First-principles data

Crystal  Theory  Remark  Activation barrier from the separately adsorbed reactants [eV]
the reaction RuF5* + SiH3* → RuF4* + SiH3F* on Ru/Si-terminated CsCl-type RuSi(110)  rev-vdW-DF2  this method missed its lab check; the saddle has no imaginary mode on a rigid slab; further bonds break past the saddle  0.89
the reaction MoO2Cl2* + H* → MoO2Cl* + HCl* on Si-terminated tetragonal MoSi2(112)  RPBE//rev-vdW-DF2  a lower path, on which other bonds change too, may exist; only an estimate, as no saddle converged  2.31
*Ni(CH2CHCH2)2 + *H → *Ni(CH2CHCH2) + *CH3CHCH2 on the mixed Ni/Si-terminated NiSi(111) surface  RPBE//rev-vdW-DF2  a much lower path may exist  1.68
the reaction CH2CCH* + O* → CH2CC* + OH* on Ir(211)  optB88-vdW//rev-vdW-DF2  the same calculation in rev-vdW-DF2 missed its lab check  1.81
the reaction RhCl3* + H* → RhCl2* + HCl* on Rh(111)  optB88-vdW//rev-vdW-DF2  the same calculation in rev-vdW-DF2 missed its lab check; only an estimate, as no saddle converged  1.23
step in which adsorbed H2O and adsorbed F react to give adsorbed HF and adsorbed OH on Ru(0001)  RPBE//rev-vdW-DF2  a lower minimum lies just before the saddle  0.32
surface reaction HCl* + O* → OH* + Cl* on the Al/Sc-terminated Al3Sc(111) surface  r2SCAN+rVV10//rev-vdW-DF2  the same calculation in rev-vdW-DF2 missed its lab check  0.15
the reaction MoOF4* + Zn* → MoOF3* + ZnF* on Mo(110)  RPBE//rev-vdW-DF2  only an estimate, as no saddle converged; further bonds break past the saddle  0.55